Simulation summary

1. Ru2PtNi (Cmmm), +0.8% biaxial strain in the (100) plane: DFT-r2SCAN cell parameter a 5.213 angstrom, length of lattice vector b 7.713 angstrom, length of lattice vector c 2.676 angstrom, calculated density 14.07 g/cm³, mean distance to the closest neighbouring atom 2.607 angstrom, shortest Pt–neighbor distance in the first coordination shell 2.607 angstrom
2. YNiAs (P63/mmc): DFT-r2SCAN cell parameter a 4.019 angstrom, length of lattice vector c 7.774 angstrom, calculated density 6.795 g/cm³, mean distance to the closest neighbouring atom 2.556 angstrom
3. hexagonal germania, -1.6% [1$\bar{1}$00] uniaxial strain: DFT-r2SCAN cell parameter a 4.935 angstrom, length of lattice vector c 5.688 angstrom, calculated density 4.300 g/cm³, mean distance to the closest neighbouring atom 1.742 angstrom, shortest O–neighbor distance in the first coordination shell 1.741 angstrom, maximum first-shell bond length around oxygen 1.749 angstrom; vs experiment: unstrained GeO2 (hexagonal quartz-like, P3121): density = 4.28 g/cm³; unstrained GeO2 (trigonal, P3121): a = 4.985, c = 5.648 Å
4. bromosilane (#31): HSE06+D3 cell parameter a 7.304 angstrom, length of lattice vector b 5.870 angstrom, length of lattice vector c 4.595 angstrom, calculated density 1.872 g/cm³, mean distance to the closest neighbouring atom 1.625 angstrom
5. HfZr$_3$CN$_3$ (#156): DFT-r2SCAN cell parameter a 3.199 angstrom, length of lattice vector c 11.02 angstrom, calculated density 8.606 g/cm³, mean distance to the closest neighbouring atom 2.281 angstrom
6. ZnPbSn2P3Sb (P1), +1% biaxial strain in the (100) plane: DFT-r2SCAN cell parameter a 5.924 angstrom, length of lattice vector b 6.251 angstrom, length of lattice vector c 6.955 angstrom, calculated density 5.449 g/cm³, mean distance to the closest neighbouring atom 2.538 angstrom, shortest Pb–neighbor distance in the first coordination shell 2.818 angstrom
7. LaCu$_2$P$_2$ (#164): DFT-r2SCAN cell parameter a 3.976 angstrom, length of lattice vector c 6.727 angstrom, calculated density 5.913 g/cm³, mean distance to the closest neighbouring atom 2.469 angstrom
8. InGa$_2$Al$_3$Sb$_6$ (#156): DFT-HSE06 cell parameter a 4.398 angstrom, length of lattice vector c 21.59 angstrom, calculated density 4.895 g/cm³, mean distance to the closest neighbouring atom 2.677 angstrom, shortest Al–neighbor distance in the first coordination shell 2.661 angstrom, maximum first-shell bond length around aluminum 2.685 angstrom